Calculated properties

short-circuited TiB2(0001)/HfO2(001)/TiB2(0001) capacitor with a polar Pca2_1 film and B-terminated electrodes, 8 cation layers, mismatch taken up by straining the AlB2-type TiB2, abrupt interfaces, no domain walls, P = 0 taken at cubic fluorite; RPBE on r2SCAN+rVV10 geometries (remark: not checked against measurements); through-thickness electric field in the film (positive along P, negative against it) 4.8 MV/cm
interstitial F in amorphous InGaZnO4 (cooled at 270 K/ps), at a site where it rests at charge -1 as a fluoride ion, with F bonded to In at 2.09 Å, In at 2.26 Å, Fermi level at the conduction band minimum, against ½F2; HSE06 (relaxed in HSE06) (remark: a learned potential made the glass; not checked against measurements; one site in one model); charged-state formation energy (q = -1) -3.72 eV
a-In–Ga–Zn–O with cation ratio In:Ga:Zn = 3:2:1, O atom (bonded to 1 In and 2 Ga; 2.83 Å from the defect) at an O vacancy (charge 0; the missing O was bonded to 2 In and 2 Ga; nearest metals Ga at 1.7 Å, Ga at 1.8 Å, In at 2.0 Å, In at 2.4 Å and In at 3.5 Å); LAK on r2SCAN geometries (remark: such values missed their lab check; a learned potential made the glass; includes a lasting rearrangement of the glass); ¹⁷O NMR quadrupolar coupling parameter C_Q 4.31 MHz
amorphous oxide of Ga and Zn in the atomic ratio 1:5, 11 O atoms (those within 4 Å of the defect) at an O vacancy (charge 0; the missing O was bonded to 1 Ga and 2 Zn; nearest metals Ga at 1.5 Å, Zn at 1.5 Å, Zn at 1.8 Å, Ga at 3.1 Å and Zn at 3.2 Å); r²SCAN (remark: not checked against measurements; a learned potential made the glass); initial-state ⟨EB(defect) − EB(no defect)⟩ for the O 1s level of the same atoms -0.01 eV
substitutional tungsten (W_Zn) with additional hydrogen near the a-Al2O3/a-InGaZn4O7 heterointerface, 2.7 Å into the a-InGaZn4O7 from interface 1; r²SCAN (remark: one site in one model; includes a wider rearrangement of the stack; an unsure charge correction; not checked against measurements); passivation reaction energy referenced to H2 molecules, with the Fermi level at mid-gap of amorphous InGaZn4O7 (negative = exothermic) -1.25 eV
gaseous MnCp(CO)(SMe2), name: carbonyl(cyclopentadienyl)(dimethyl sulfide)manganese; binary-encounter-Bethe (BEB) theory on G0W0 levels//ωB97X-D3(BJ) (remark: not checked against measurements); σ_max (total electron-impact ionization) 30.7 Å²; E(σ_max) for electron-impact ionization 76 eV
aluminum and niobium co-doped HfO2, monoclinic P21/c polymorph, 6.25% and 6.25% of cation sites respectively, coherent with the (001) plane of the polar phase at 0% biaxial strain, in its own most stable orientation, one SQS supercell (Hf28Al2Nb2O64); r2SCAN+rVV10 (remark: not checked against measurements); energy above the polar Pca2_1 film -28.5 meV per formula unit
a-In–Ga–Zn–O with cation ratio In:Ga:Zn = 2:1:3, O atom (bonded to 2 In, 1 Ga and 1 Zn at 1.94 to 2.42 Å), pristine, quenched model 4; LAK on r2SCAN geometries (remark: such values missed their lab check; a learned potential made the glass); ¹⁷O NMR quadrupolar coupling parameter C_Q 1.91 MHz
oxygen vacancy near the SiO2/GaN(1-100) interface, interface 1, depth 4.5 Å into a-SiO2, 2 silicon neighbors; TASK (remark: one site in one model; a metastable level in HSE06; not converged with the cell's size; the same calculation in HSE06 missed its lab check); +2/+1 trap level above the GaN valence band edge 1.33 eV
Pca2_1 HfO2 (011) slab in vacuum (8 cation layers), polar c axis, 3 NH substituting for O per face in a 37 Å² surface cell; HSE06 on r2SCAN+rVV10 geometries (remark: not checked against measurements; it may have no barrier to the lower form; sensitive to the arrangement of H; only metastable; the k-mesh can miss a band edge); ionization potential (IP) of the negative polar face 5.09 eV; electron affinity (EA) on the face with negative polarisation charge 1.78 eV
amorphous SiO2 surface with 4.1 OH groups per nm², band of the Si-O stretch of OH bonded to Si (the lower in wavenumber of 2 such; one mode per cell) at the reacting site before the step O-SiHCl2* + H2O → O-SiHCl(OH)* + HCl (earlier: SiHCl3 binds at O-H and loses Cl as HCl), 1.5 nm² per periodic cell; r2SCAN+rVV10 (remark: such values missed their lab check in r2SCAN+rVV10; one small patch, and a learned potential made the glass); harmonic wavenumber 942 cm⁻¹; harmonic band position after H → D exchange 938 cm⁻¹
carbon substituting for silicon with added fluorine close to the interface of SiO2 with the (0001) and (000-1) faces of 4H-SiC, 4H-SiC(0001) Si-face/SiO2, interface no. 1, 3.2 Å on the semiconductor side; r²SCAN (remark: one site in one model; a metastable level in HSE06; includes a wider rearrangement of the stack; the same calculation in HSE06 missed its lab check); defect level (+3/+2) above EV of 4H-SiC 0.33 eV
otherwise H-covered Ge(001)-2×1, reaction Sb(CH3)3(g) → Sb(CH3)2* + CH3* (dissociative adsorption) at the two atoms of one dimer (bare Ge and bare Ge), 2.56 nm² cell; rev-vdW-DF2//r2SCAN+rVV10 (remark: r2SCAN+rVV10 missed its lab check on barriers; one fragment hasn't reached its own site); activation barrier relative to the adsorbed state 1.46 eV; ETS relative to separated reactants 0.25 eV
monoclinic ZrO2, nearest-neighbor Al_Zr–Hf_Zr pair, charge 0, spin 1/2, about C1 symmetry, nucleus: Zr with 7 O at 2.03 to 2.33 Å, 2.33 Å from the atom with the most spin; DD-PBE0 on HSE06 geometries (remark: a lower, rearranged state exists; the isotropic part lacks core polarization); axial hyperfine parameter b of ⁹¹Zr (defined by A∥ = a + 2b) 0.60 MHz
reconstructed clean C54-TiSi2(001) after adsorption of 7.7 Br per nm², removal of one surface atom as TiBr(g), 1.57 nm² slab cell; r2SCAN+rVV10 (remark: not checked against measurements; a rebuilt layer, which a real surface needn't reach; an upper bound); lowest removal energy found among the sites, with any ligands supplied by the surface 5.54 eV
Hf(CH3)2Cp adsorbed on Hf/N-terminated HfN(100); RPBE//rev-vdW-DF2 (remark: the same calculation in rev-vdW-DF2 missed its lab check); formation energy relative to Hf(s), CH4(g) and H2(g) 6.53 eV
corundum-type Ga2O3, Ni_Ga defect, net charge: -1, number of unpaired electrons: 2; r²SCAN; radial distance R of the 3 nearest O atoms from Ni 2.01 Å; Ni–O stretching force constant for the 3 nearest O neighbors 4.6 eV/Å²; 4th to 6th shortest Ni–O interatomic distance 2.11 Å; bond-stretching force constant k between Ni and its 4th through 6th closest O atoms 2.2 eV/Å²
wurtzite GaN, nearest-neighbor Ge_Ga–V_N pair, overall spin moment 0 μB when the defect charge is +2, 1 μB when it is +1, metastable arrangement when it is +1; DD-r2SCAN + one-dimensional multiphonon theory with HSE06 coupling (remark: the pair isn't bound at some charges; from an extrapolated curve; such values missed their lab check badly, and real capture can be far faster); σn (direct multiphonon, 300 K, q = +2) 4e-14 cm²
Hf0.5Zr0.5O2, tetragonal, S.G. P42/nmc, cation sites 6.25% Y and 6.25% P, relaxed lattice parameters and positions (zero stress), one Hf14Zr14Y2P2O64 SQS, no configurational averaging; r2SCAN+rVV10 (remark: the tetragonal cell is distorted, and is tetragonal only on average); theoretical density 7.777 g/cm3; effective polar phonon frequency 220 cm⁻¹
W2C in P-31m, interstitial Cl, under 1 bar of Cl2, if no compound forms; r²SCAN (remark: not checked against measurements); base-10 logarithm of the solid solubility of chlorine at 100 °C in atoms per matrix atom -77.3; base-10 logarithm of the solid solubility of chlorine at 400 °C in atoms per matrix atom -45.3; base-10 logarithm of the solid solubility of chlorine at 800 °C in atoms per matrix atom -30.4
V-for-Ir substitution in amorphous Ir45Ta55, averaged over sites; PBEsol on r2SCAN geometries (remark: the same calculation in r2SCAN missed its lab check; a learned potential made the glass; some hops end in hardly any well; only 2 sites gave a value; sites were chosen for an easy hop of the host's atom); Ea(vacancy hop) − Ea(Ir self-hop), from barrier difference minus vacancy binding 0.15 eV
amorphous oxide of Ga and Zn in the atomic ratio 5:1, O atom (bonded to 2 Ga and 2 Zn; 2.85 Å from the defect) at an O vacancy holding one H (charge -1; as H on metal; the missing O was bonded to 3 Ga; nearest metals Ga at 1.6 Å, Ga at 2.1 Å, Ga at 2.2 Å, Zn at 3.2 Å and Ga at 3.6 Å); LAK on r2SCAN geometries (remark: such values missed their lab check; a learned potential made the glass; metals trap two of the electrons); ¹⁷O NMR quadrupolar coupling parameter C_Q 2.73 MHz
amorphous oxide of In and Zn in the atomic ratio 1:3, Zn atom (bonded to 4 O; 2.66 Å from the defect) at interstitial H (charge +1; as a hydroxyl; nearest metals Zn at 2.2 Å, Zn at 2.3 Å, Zn at 2.5 Å, Zn at 2.7 Å and Zn at 2.7 Å); LAK on r2SCAN geometries (remark: such values missed their lab check; a learned potential made the glass); C_Q(⁶⁷Zn) 21.7 MHz
a-In–Ga–Zn–O with cation ratio In:Ga:Zn = 1:4:1, O atom (bonded to 1 In and 2 Ga; 2.73 Å from the defect) at an O vacancy holding one H (charge +1; as H on metal; the missing O was bonded to 3 Ga; nearest metals Ga at 1.8 Å, Ga at 2.0 Å, Ga at 2.5 Å, Ga at 3.4 Å and In at 3.6 Å); r²SCAN (remark: such values missed their lab check; a learned potential made the glass); ¹⁷O NMR quadrupolar coupling parameter C_Q 4.31 MHz; η (EFG) 0.43